Zr7Sn16TcO47F (Cm), (021) surface by DFT-r2SCAN (remark: may be polar) → surface energy 1.19 J/m²
KRh₃O₆ (P6̄m2, #187), (0001) face by DFT-r2SCAN → surface energy 0.18 J/m²